We ran r²SCAN on LiAlSe2 (Pna21) and found that its D$_{calc}$ is 3.42 g/cc, its energy relative to the most stable decomposition products is -101 meV per atom and its E$_{coh}$ per atom is 3.82 eV/atom.

When CaTa11N12 (R32) is calculated with r²SCAN, the D$_{calc}$ is 13.87 g/cc, the energy relative to the most stable decomposition products is 154 meV per atom, the E$_{coh}$ per atom is 7.35 eV/atom and the DOS(E$_F$) is 0.08 per eV per atom.